DFT-LDA predicts that MoNb₃S₇Se in No. 156 (+1.5% biaxial strain in the (0001) plane) (remark: doubtful) has a density of states within about 0.4 eV of the Fermi level of 0.543 states/eV per atom.
optB88-vdW predicts that PtZrSi in No. 216 has a shear modulus (Hill average) of 59.96 GPa, a Young's modulus (Hill average) of 159.2 GPa, an elastic constant C11 of 216.9 GPa, an elastic constant C12 of 123.0 GPa and an elastic constant C44 of 70.63 GPa.
GGA-PBE gives NbTaSe₅ in No. 31 a hole mass (harmonic mean over directions) of 0.658 m_e.
PET-OMat-S (machine-learned potential) predicts that Ga2Al2N3Sb in Pm has a volume of 15 Å³ per atom.
GGA-PBE gives VTaN₂ in No. 38 (+1.6% biaxial strain in the (001) plane) a volume of 10 Å³ per atom.
HSE06+D3(BJ) gives a 2D sheet of Bi₃SbSe₆ (remark: doubtful) an electron affinity of 4.8 eV.
GGA-PBE gives Nb₂TaCO₂ in No. 8 (+1% uniaxial strain along [010]) a lattice constant a of 7.842 Å, a lattice constant b of 2.998 Å, a lattice constant c of 5.931 Å, a density of 9.933 g/cm³, a mean distance to the nearest neighbour of 2.235 Å and a shortest distance from C to its first shell of neighbours of 2.219 Å.
GGA-PBEsol predicts that Li3Pb in Fm-3m has a density of states within about 0.2 eV of the Fermi level of 0.328 states/eV per atom and a mean Fermi velocity of 8.259 10⁵ m/s.